Computed values

WO3 [Pm-3m], +1% biaxial strain in the (001) plane, other dimensions held / PET-OMat-S (machine-learned potential) (remark: without LO-TO splitting) / ω_max(Γ): 610 cm⁻¹
NiCu2Ru [P4/mmm] / PBE (remark: without LO-TO splitting) / ω_max(Γ): 245 cm⁻¹
ordered CdS0.6Se0.4 [R3m], +2% (0001) biaxial strain, out-of-plane dimension fixed / r2SCAN (remark: without LO-TO splitting) / ω_max(Γ): 278 cm⁻¹
In3Al2As3Sb2 [R3m] / PET-OMat-S (machine-learned potential) (remark: without LO-TO splitting) / ω_max(Γ): 341 cm⁻¹
Ce3TiO8 [C2/m] / PBEsol (remark: without LO-TO splitting) / ω_max(Γ): 572 cm⁻¹
ordered Mg0.2Zn0.8S [R3m] / PBE (remark: without LO-TO splitting) / ω_max(Γ): 381 cm⁻¹
TiWAl2 [P4/mmm] / EAM (force field) (remark: without LO-TO splitting) / ω_max(Γ): 276 cm⁻¹
β-tin(IV) nitride / PBE (remark: without LO-TO splitting) / ω_max(Γ): 733 cm⁻¹